HSE gives gallium-site copper (Cu_{Ga}) in β-gallium(III) oxide [C2/m] (charge +1, spin 3/2, on the Ga site with 6 O at a mean 2.00 Å, about Cs symmetry, nucleus: O with 2 Ga at 1.93 Å and 1 Cu at 2.03 Å, 2.03 Å from the atom with the most spin) a net p spin on the atom (in its PAW sphere) of 0.561 electrons.
LC-ωPBE-D3(BJ)/SMD//B3LYP-D4 gives the aqueous cleavage of the Si-N bond of Si(OH)2F-NHSiH3 (a cluster model of silicon nitride) by HF2⁻ (3 further explicit waters, etchant at 1 mol/L, associative path) (remark: this method missed its lab check; ωB97M-V's Si-N barriers are far below those from measured etch rates) a Gibbs energy barrier at 25 °C (largest rise from the reactants or any minimum reached first) of 40.9 kJ/mol and a log10 of the Eyring rate per bond in s⁻¹ (25 °C, 1 mol/L of etchant) of 5.6.
r²SCAN predicts that an In atom (bonded to 6 O; to 5 O without the defect; 3.06 Å from the defect) at interstitial H (charge -1; as a hydroxyl; nearest metals In at 2.4 Å, Zn at 2.6 Å, In at 2.8 Å, In at 2.8 Å and In at 3.1 Å) in amorphous In-Ga-Zn oxide (In:Ga:Zn = 4:1:1) (remark: not checked against measurements; a learned potential made the glass; metals trap two of the electrons, and in HSE06 such forms are almost never as stable as charge +1; includes a lasting rearrangement of the glass; without the cell's charged background, about 0.2 eV higher per unit of positive charge; with the core hole its sign may differ) has an initial-state In 1s binding-energy shift (relative to its element's mean in the defect-free film) of -0.24 eV and an initial-state In 1s binding-energy shift (relative to the same atom without the defect) of -0.08 eV.
transition-state theory on optB88-vdW//r2SCAN+rVV10 gives tetrakis(dimethylamido)hafnium adsorbed on a full inhibitor layer of (dimethylamino)trimethylsilane (bound by SiMe3(NMe2) + H* → SiC3H9* + C2H7N; 2.7 per nm²), less one molecule per cell, on amorphous WO3 with 4.1 OH per nm² (a model of tungsten's native oxide) (1.46 nm² cell, gas at 10 Pa) (remark: not checked against measurements; one patch of a glass that a learned potential made; with estimated vibrations) a log10 of the equilibrium fractional coverage by the intact molecule, ignoring reactions (250 °C) of -6.1.
r2SCAN+rVV10//rev-vdW-DF2 predicts that the reaction Ru(tmm)(CO)3* → Ru(CH2C(CH)CH2)(CO)3* + H* on Al-terminated RuAl(100) (tmm: trimethylenemethane) (remark: the same calculation in rev-vdW-DF2 missed its lab check) has an activation barrier from the adsorbed reactant of 1.33 eV and an energy of the transition state relative to the gas-phase reactant of -0.20 eV.
r2SCAN+rVV10 gives the reaction N-H* + RuO4 → N-RuO3(OH)* on NH₂-terminated α-cristobalite SiO₂(101) (4.9 NH₂/nm²) (1.63 nm² cell) (remark: the slab has a lower form; the surface is metastable, as it has a lower form) a H-O distance at the transition state (a bond that the reaction forms) of 1.12 Å, a Ru-N distance at the transition state (a bond that the reaction forms) of 2.24 Å, a N-H distance at the transition state (a bond that the reaction breaks) of 1.40 Å, a lower bound on the transition state's imaginary frequency of 917 cm-1 and a zero-point correction to the transition-state energy (relative to the separated reactants) of -0.08 eV.
rev-vdW-DF2//r2SCAN+rVV10 gives the reaction HfCl4 → HfCl4* (between the inhibitors) at a full inhibitor layer of butanal (bound by butanal → C4H7O* + ½ H2; 3.8 per nm²) on bare ruthenium(0001) (1.57 nm² cell) (remark: not checked against measurements; the inhibitors move aside, over an unknown barrier) a reaction energy (from the separated reactants to the adsorbed products) of -2.23 eV.
HSE06 on r2SCAN+rVV10 geometries predicts that rutile TiO2 with 2 Y for Ti and 1 O vacancy in 8 formula units (lowest arrangement found, (101) film clamped to the lattice of RuO2, space group P1) (remark: not checked against measurements; the rutile cell is partly reconstructed) has a computed band gap of 4.21 eV.
LAK on r2SCAN geometries gives a Zn atom (bonded to 5 O; 3.98 Å from the defect) at interstitial H (charge -1; as H on metal; nearest metals Zn at 1.8 Å, In at 1.9 Å, Zn at 2.0 Å, Zn at 3.0 Å and In at 3.1 Å) in amorphous ternary oxide containing indium and zinc in a mole ratio of 1 to 1 (remark: such values missed their lab check; a learned potential made the glass; it may ionize in a larger cell; usually not the lowest form at this charge; the sign means little, as η is near 1) a quadrupole coupling C_Q of ⁶⁷Zn of -15.8 MHz.
RPBE predicts that Sn at the Σ5 symmetric tilt grain boundary on the (310) plane with [001] tilt axis in fcc Rh (one solute atom per 0.91 nm²) (remark: the same calculation in r2SCAN missed its lab check) has a segregation energy from a substitutional site in bulk Rh (negative if bound) (most stable site) of -0.53 eV.
PBEsol on r2SCAN geometries gives glide on (111) with slip vector 1/6[112̄] in cubic indium arsenide [F4̄3m] (in the glide set, with 2×10²⁰ free electrons per cm³) (remark: not checked against measurements) a unstable stacking fault energy (relaxed only along the normal) of 1037 mJ/m² and a fault energy after the whole slip (relaxed only along the normal) of 34.7 mJ/m².
ωB97M-V//ωB97X-D3(BJ) gives the gas-phase dissociation PHEt → PEt + H (remark: not checked against measurements) a bond dissociation energy at 0 K of 3.26 eV.
PBE0-D3(BJ)/SMD//B3LYP-D4 with no outer waters predicts that the aqueous conversion of [In(C2H6O7P2)(OH)(H2O)3] (octahedral, singlet, ligand bound by 2 phosphoryl O, protonated at alcohol O and phosphoryl O ×2) to [In(C2H6O7P2)(OH)(H2O)4] (octahedral, singlet, ligand bound by 1 phosphoryl O, protonated at alcohol O and phosphoryl O ×2) (balanced by liquid water; ligand, in any protonation state: 1-hydroxyethane-1,1-diphosphonate) (remark: not checked against measurements) has a standard Gibbs energy change at 25 °C of 19.7 kJ/mol.
HISS predicts that a Si dangling bond (backed by two Si and one O) with added F near the interface of La-doped HfO2/SiO2 on Si(001) (0.5 Å into the Si from interface 1, the upper (001) face of Si against SiO2) (remark: one site in one model; the site was built around H, so may be tight; a lower structure may be missing; not checked against measurements) has a passivation reaction energy (negative if exothermic) exchanging atoms with F2 molecules (Fermi level at mid-gap of Si) of -5.64 eV and a passivation reaction energy (negative if exothermic) from HF, releasing 1/2 H2 (Fermi level at mid-gap of Si) of -2.60 eV.
r²SCAN gives a Zn atom (bonded to 5 O at 1.94 to 2.25 Å) in amorphous In-Ga-Zn oxide (In:Ga:Zn = 5:1:6) (defect-free, quenched sample 1) (remark: such values missed their lab check; a learned potential made the glass) a quadrupole coupling C_Q of ⁶⁷Zn of 13.1 MHz and a field-gradient asymmetry η of 0.47.
HSE06 on r2SCAN geometries gives an O atom (neighbours Ga at 1.85 Å (which has 4 O), Ga at 2.02 Å (5 O), In at 2.04 Å (4 O); 2.77 Å from the defect) at interstitial H (charge -1; as H on metal; nearest metals In at 1.8 Å, In at 2.2 Å, Ga at 2.6 Å, In at 2.8 Å and In at 3.4 Å) in amorphous In-Ga-Zn oxide (In:Ga:Zn = 3:1:1) (remark: such values missed their lab check; a learned potential made the glass; usually not the lowest form at this charge; includes a lasting rearrangement of the glass) a quadrupole coupling C_Q of ¹⁷O of 5.28 MHz and a field-gradient asymmetry η of 0.36.